Crystal; Symmetry; Theory; Cell volume per atom [Å³/atom]
InSbO4; P-4m2; PBEsol; 11